| compound | functional | shortest distance to an Ni atom at the most stable adsorption site [Å] | zad − z_top(clean) at the lowest-energy site [Å] | atoms-in-molecules (AIM) charge at the lowest-energy site [e] | adatom spin moment magnitude (Hirshfeld) at the preferred adsorption site [μ_B] |
|---|---|---|---|---|---|
| single Pt atom adsorbed on Ni(110) | RPBE | 2.52 | 1.33 | -0.52 | 0.42 |